| crystal | system | functional | mean separation of the defect's fluorine atom from 2 neighbouring gallium atoms [angstrom] |
|---|---|---|---|
| hexagonal GaN | Cd-F pair (Cd$_{Ga}$–F$_{i}$), net charge -1, C1 with pseudo-Cs symmetry | RPBE at r2SCAN's lattice | 2.034 |